DFT results

| crystal | symmetry | method | total magnetic moment per atom [Bohr magnetons per atom] |
|---|---|---|---|
| BaCoNiAs2 | #119 | r2SCAN | 0.0 |